Simulation summary

Q: What does DFT-r2SCAN give for monoclinic Cs₄ZnSnBi₂Te₂ (C2/m)?
A: The lattice thermal conductivity along a at 300 K by the Boltzmann equation in r2SCAN is 0.22 W/(m K), the lattice thermal conductivity along b at 300 K by the Boltzmann equation in r2SCAN is 0.65 W/(m K), the lattice thermal conductivity along c at 300 K by the Boltzmann equation in r2SCAN is 0.26 W/(m K), the free path beyond which half of the heat is carried at 300 K by the Boltzmann equation in r2SCAN is 14.8 nm, the mean lattice thermal conductivity with one isotope of each element at 300 K by the Boltzmann equation in r2SCAN is 0.38 W/(m K) and the share of the heat-carrying phonons' scattering that is by four-phonon collisions at 300 K by the Boltzmann equation in r2SCAN is 11.5 %.

Q: What does r²SCAN+rVV10 give for hexagonal magnesium polonide (P6₃/mmc)?
A: The formation energy is -0.71 eV per atom.

Task: estimate the r²SCAN+U result for orthorhombic nickel(II) selenate (Cmcm).
Answer: calculated band gap 3.24 eV

Q: What does DFT-r2SCAN give for rhombohedral Hf₈Tl₃PbC₄ (R3̄m)?
A: The net magnetic moment is 0.00 μB per atom.

Q: What does DFT-r2SCAN give for Zn3SeS2 (Imm2)?
A: The bulk modulus is 74 GPa.

Task: estimate the HSEsol, of the electrons alone, at long wavelengths result for B1 lead monosulfide.
Answer: birefringence 0.000 and refractive index 3.826
Measurements on it find a refractive index of 4.2.

Task: estimate the fully quasi-harmonic phonons in HSE06 (with r²SCAN's k-mesh correction) result for TiNiB (Cmcm).
Answer: mean linear thermal expansion at 300 K in the full quasi-harmonic approximation by HSE06 8.2 10⁻⁶/K

Q: What does DFT-r2SCAN give for Sc15Ru20In4Ga (I4/m)?
A: The net magnetic moment is 0.00 μB per atom.

Q: What does DFT-r2SCAN give for TbNiSi2 (Cmcm)?
A: The phonon-limited resistivity at 300 K along the best direction is 15.07 μΩ cm, the ratio of the highest to the lowest resistivity by direction is 1.98, the phonon-limited resistivity at 77 K by Ziman's formula in r2SCAN is 2.38 μΩ cm, the rise of the phonon-limited resistivity with temperature at 300 K in r2SCAN is 0.385 % per K, the Drude lifetime of the electrons at 300 K in r2SCAN is 11.4 fs and the plasma energy in r2SCAN is 4.80 eV.

Task: estimate the r²SCAN+rVV10 result for orthorhombic Be₃TeSe₂ (Cmc2₁).
Answer: volume 18.8 Å³ per atom

Task: estimate the DFT-r2SCAN result for ThCuPSe (P3m1).
Answer: density 7.22 g/cm³, energy above competing phases 107 meV/atom and cohesive energy 5.16 eV/atom

Q: What does DFT-r2SCAN give for monoclinic Fe₃Ni₃B₂ (P2₁)?
A: The shear modulus is 94 GPa and the Young's modulus is 245 GPa.

Q: What does r²SCAN+U give for double perovskite Ba2MnWO6 (Fm-3m) (temperature: 300)?
A: The share of the heat-carrying phonons' scattering that is by four-phonon collisions at 300 K by the Boltzmann equation in r2SCAN+U is 13.7 % and the free path beyond which half of the heat is carried at 300 K by the Boltzmann equation in r2SCAN+U is 12.3 nm.

Task: estimate the DFT-r2SCAN result for rhombohedral GeBrCl (R3m).
Answer: calculated least direct gap 2.88 eV

Q: What does DFT-HSE06 give for tetragonal ordered In₀.₂Al₀.₈As (I4̄)?
A: The calculated least direct gap is 2.41 eV.

Q: What does r²SCAN+U give for orthorhombic CsNiO₂ (Cmce)?
A: The largest atomic moment is 1.80 μB, the magnetisation is 0.00 T and the lead of parallel spins over the best other order is -28.8 meV per magnetic atom.

Q: What does r²SCAN+rVV10 give for rhombohedral TlSbSe₂ (R3̄m)?
A: The density is 7.13 g/cm³, the energy above competing phases is 5 meV/atom and the cohesive energy is 3.02 eV/atom.

Task: estimate the DFT-HSE06 result for rhombohedral thulium sesquioxide (R3̄c) (remark: 4f levels left out).
Answer: calculated least direct gap 6.19 eV and calculated band gap with spin-orbit coupling 6.07 eV
Experimentally, Tm2O3 (Ia-3) has a band gap of 5.4 eV.

Q: What does DFT-r2SCAN give for Ga3Al5O12 (P1) (temperature: 300)?
A: The lattice thermal conductivity in its best direction at 300 K by the Boltzmann equation in r2SCAN is 23.77 W/(m K), the mean lattice thermal conductivity with one isotope of each element at 300 K by the Boltzmann equation in r2SCAN is 20.72 W/(m K), the share of the heat-carrying phonons' scattering that is by four-phonon collisions at 300 K by the Boltzmann equation in r2SCAN is 2.4 %, the free path beyond which half of the heat is carried at 300 K by the Boltzmann equation in r2SCAN is 112.8 nm, the lattice thermal conductivity along a at 300 K by the Boltzmann equation in r2SCAN is 17.15 W/(m K) and the lattice thermal conductivity along b at 300 K by the Boltzmann equation in r2SCAN is 23.74 W/(m K).

Q: What does r²SCAN+rVV10 with independent particles and HSE06's gap give for monoclinic ordered LiMg₂In₀.₅Ga₁.₅AlTe₅ (P2) (gap: HSE06, wavelength: 589, thickness: 500)?
A: The absorption coefficient at 589 nm is 6.13 per μm, the limiting solar efficiency of a film 500 nm thick is 18.1 % and the electronic permittivity by independent particles is 7.22.

Task: estimate the DFT-r2SCAN result for cubic MgAl₃Si₅ (P4̄3m).
Answer: depth of absorption at 30.4 nm by TDDFT 471.1 nm, depth of absorption at 58.4 nm by TDDFT 154.4 nm, reflectance at 30.4 nm by TDDFT 0.10 % and reflectance at 58.4 nm by TDDFT 2.8 %

Q: What does DFT-HSE06 give for orthorhombic BeB₂CN₄ (Pmmn)?
A: The net magnetic moment is 0.00 μB per atom.

Q: What does DFT-r2SCAN give for rhombohedral ZrNb₃V₇Mo (R3m)?
A: The largest atomic moment is 0.08 μB, the magnetisation is 0.04 T and the size of the spin polarisation at Fermi level is 6 %.

Q: What does DFT-HSE06 give for cubic Ba₂AuBi (Fm3̄m)?
A: The calculated band gap is 0.75 eV.